DFT results

HgZnSe2(010) surface (space group Cm), 4.1 Å film by HISS → electron affinity 3.60 eV